At the EAM (force field) level, Fe4CoPd2Ni in P4mm (remark: doubtful: it relaxed to a cell whose proportions differ from the given one's by over 8%; without LO-TO splitting) shows a highest phonon wavenumber at q = 0 (without LO–TO splitting) of 295 cm-1.
According to PET-OMAD-S (machine-learned potential), tetragonal BaScAu in P4/nmm (remark: without LO-TO splitting) has a highest phonon wavenumber at q = 0 (without LO–TO splitting) of 223 cm-1.
According to rVV10, PbSnSSe in Pm (remark: without LO-TO splitting) has a highest phonon wavenumber at q = 0 (without LO–TO splitting) of 240 cm-1.
At the PET-OMat-S (machine-learned potential) level, tetragonal MgVCo2 in P4/mmm (remark: without LO-TO splitting) shows a highest phonon wavenumber at q = 0 (without LO–TO splitting) of 297 cm-1.
At the MACE-MPA-0 (machine-learned potential) level, monoclinic SrTlO2Br in P21/m (remark: without LO-TO splitting) shows a highest phonon wavenumber at q = 0 (without LO–TO splitting) of 546 cm-1.
According to MACE-MPA-0 (machine-learned potential), trigonal CsHgTlCl6 in P312 (remark: without LO-TO splitting) has a highest phonon wavenumber at q = 0 (without LO–TO splitting) of 257 cm-1.
According to r2SCAN, trigonal CoAuCu4Sn6 in P-3m1 (remark: without LO-TO splitting) has a highest phonon wavenumber at q = 0 (without LO–TO splitting) of 242 cm-1.
At the PBEsol level, Fe7Co in I4/mmm (remark: without LO-TO splitting) shows a highest phonon wavenumber at q = 0 (without LO–TO splitting) of 310 cm-1.
According to PET-OMat-S (machine-learned potential), Mn5Si in P-62m (remark: without LO-TO splitting) has a highest phonon wavenumber at q = 0 (without LO–TO splitting) of 376 cm-1.
At the PET-OMat-S (machine-learned potential) level, FeCo4 in P-3m1 (remark: without LO-TO splitting) shows a highest phonon wavenumber at q = 0 (without LO–TO splitting) of 270 cm-1.
According to MACE-MPA-0 (machine-learned potential), tetragonal MgNi2Al in P4/mmm (remark: without LO-TO splitting) has a highest phonon wavenumber at q = 0 (without LO–TO splitting) of 301 cm-1.
At the PBEsol level, rhombohedral Ni3AuSn6 in R-3m (remark: without LO-TO splitting) shows a highest phonon wavenumber at q = 0 (without LO–TO splitting) of 205 cm-1.
At the MACE-MPA-0 (machine-learned potential) level, orthorhombic iron(III) arsenate (FeAsO4) in Pmn21 (remark: not the ground state; without LO-TO splitting) shows a highest phonon wavenumber at q = 0 (without LO–TO splitting) of 831 cm-1.
At the PBEsol level, trigonal Y2ZrN3 in P-3m1 (remark: without LO-TO splitting) shows a highest phonon wavenumber at q = 0 (without LO–TO splitting) of 507 cm-1.
At the PBEsol level, rhombohedral Ba2AuP in R3m (remark: without LO-TO splitting) shows a highest phonon wavenumber at q = 0 (without LO–TO splitting) of 202 cm-1.
According to rVV10, MnPtSe4 in C2/m (remark: not the ground state; without LO-TO splitting) has a highest phonon wavenumber at q = 0 (without LO–TO splitting) of 246 cm-1.
At the PBEsol level, orthorhombic ordered InP0.8Sb0.2 in Imm2 (remark: without LO-TO splitting) shows a highest phonon wavenumber at q = 0 (without LO–TO splitting) of 326 cm-1.
At the MACE-MPA-0 (machine-learned potential) level, Mg2CdZnO4 in Cm (remark: without LO-TO splitting) shows a highest phonon wavenumber at q = 0 (without LO–TO splitting) of 516 cm-1.
According to PET-OMat-S (machine-learned potential), cubic CrMn2Ni in Fm-3m (remark: without LO-TO splitting) has a highest phonon wavenumber at q = 0 (without LO–TO splitting) of 226 cm-1.
At the PBEsol level, rhombohedral Ag6Al in R-3 (remark: without LO-TO splitting) shows a highest phonon wavenumber at q = 0 (without LO–TO splitting) of 198 cm-1.
According to PBEsol, FePt4Ni4 in I4/mmm (remark: without LO-TO splitting) has a highest phonon wavenumber at q = 0 (without LO–TO splitting) of 269 cm-1.
At the rVV10 level, rhombohedral Ca2MnI6 in R-3 (remark: without LO-TO splitting) shows a highest phonon wavenumber at q = 0 (without LO–TO splitting) of 195 cm-1.
At the r2SCAN level, monoclinic ordered In0.4Al0.6P in C2 (remark: without LO-TO splitting) shows a highest phonon wavenumber at q = 0 (without LO–TO splitting) of 439 cm-1.
At the PBEsol level, monoclinic BaCaCuO3 in C2/m (remark: without LO-TO splitting) shows a highest phonon wavenumber at q = 0 (without LO–TO splitting) of 525 cm-1.